DFT results

| compound | space group | case | method | remark | result | experiment |
|---|---|---|---|---|---|---|
| AgPdAl2 | Fm-3m, #225 | Si_Al defect, with 12.5% silicon | DFT-PBE | - | DOS within ~0.4 eV of EF 0.252 states/eV per atom | - |
| Mg5Al2Zn | Amm2, #38 | - | DFT-r2SCAN | - | heat of formation 0.02 eV atom⁻¹ | - |
| CsCl-type MnHg | - | - | DFT-PBE | - | DOS within ~0.4 eV of EF 0.611 states/eV per atom; maximum spin magnetic moment on a single atom 3.816 Bohr magnetons | ordered moment = 3.7 μB (powder, for Mn, neutron diffraction) |
| Li2GeO3 | Cmc21 | (100) surface, 4.8 Å film | DFT-PBE | - | surface energy σ 0.55 J/m^2 | - |
| BiSbS3 | Cm, #8 | Cd_Bi defect (3-fold site), substitution level 1/6 | DFT (LDA) | doubtful | total spin magnetic moment of the cell 0.000 Bohr magnetons; maximum spin magnetic moment on a single atom 0.000 Bohr magnetons | - |
| hexagonal diamond silicon (10-10) | P63/mmc, #194 | d_slab = 6.7 Å, hydrogen termination | DFT (LDA) | - | electron affinity 3.61 eV | - |
| 4H-zinc selenide (10-10) | - | film thickness 6.9 Å | HSE06@PBE | - | calculated lowest direct bandgap 2.603 eV | bulk ZnSe (F-43m): band gap = 2.6 eV (300 K) |
| Ge2Sc2Se5 | P-3m1 | - | DFT-HSE06 | - | calculated lowest direct bandgap 1.202 eV | - |
| FeSi-type ruthenium monosilicide (001) | P213, #198 | film thickness 16.6 Å | DFT-PBE | - | average nearest-neighbor distance ⟨dNN⟩ 2.399 angstrom; z_max − z_min of the slab's atomic positions 14.89 angstrom; separation of the closest pair of atoms 2.380 angstrom | - |
| CoCuAl (110) | F-43m, #216 | film thickness 5.8 Å | optB86b-vdW | doubtful: it includes the strain energy of another functional's geometry | surface energy σ 1.65 J/m^2 | - |
| Zn4CdSSe2Te2 | Cm | - | Stillinger-Weber (force field) | - | atomic volume 25.4 A^3/atom | - |
| Si4Ge3C | P-43m | - | RPBE | doubtful: it includes the strain energy of another functional's geometry | E_mix (ref. SiC and SiGe, both F-43m) 272.1 meV/atom | - |
| SnSiC2 (10-10) | P63mc, #186 | film thickness 5.8 Å | HSE06@PBE | - | electron affinity 4.02 eV | - |
| W2MoN3 (010) | Cm, #8 | film thickness 5.7 Å | PET-MAD-S 1.6 (machine-learned potential) | - | surface energy σ 1.99 J/m^2 | - |
| CaZnCu4 | P-6m2, #187 | - | DFT (LDA) | - | calculated energy band gap 0.00 eV | - |
| InGaSSe | P-6m2, #187 | neutral V_S defect, 32-atom supercell, elemental reference states | r²SCAN+D4 | doubtful: it includes the strain energy of another functional's geometry | ΔEf 2.57 eV | - |
| Sn4C3Ge | P3m1 | (11-20) surface, 5.6 Å film | DFT-PBE | - | surface energy σ 0.55 J/m^2 | - |
| LiLu2Pt (110) | Fm-3m, #225 | film thickness 9.6 Å | DFT-PBEsol | - | WF 3.38 eV | - |
| potassium hydrosulfide (010) | P21/m, #11 | film thickness 7.3 Å | DFT-PBE | doubtful: it includes the strain energy of another functional's geometry | surface energy σ 0.20 J/m^2 | - |
| WMo3N4 | P-6m2, #187 | Cl_N defect (next to 6 Mo), substitution level 1/16 | LAK | doubtful: it includes the strain energy of another functional's geometry | energy of substitution 4.66 eV | - |
| cupric oxide | P63mc, #186 | - | DFT (LDA) | - | lattice constant a 3.040 angstrom; c 5.313 angstrom; crystallographic density Dx 6.211 g/cm3; average nearest-neighbor distance ⟨dNN⟩ 1.877 angstrom; separation of the closest pair of atoms 1.877 angstrom | CuO (monoclinic, C2/c): density = 6.4 g/cm³ (298 K) |
| LaFe2P2 (101) | I4/mmm, #139 | film thickness 7.1 Å | PET-OMat-S (machine-learned potential) | - | surface energy σ 1.56 J/m^2 | - |
| Co2Si-type dinickel germanide | - | - | DFT-PBEsol | - | atomic volume 11.4 A^3/atom | - |
| Fe2Co5 | - | (100) slab, parent-cubic {310} orientation, with a thickness of about 8 Å | PW91 | - | magnetic moment per atom 1.99 Bohr magnetons per atom | - |